DFT results

Within hybrid DFT (HSE06), B incorporated on the Ge sublattice (site 1 of 6) in SnGe11 (P-4m2) (substituted fraction x = 1/44) is found to have a computed widest DOS gap near the Fermi level EF of 0.420 eV and a computed HOMO-LUMO energy gap ΔEHL of 0.000 eV.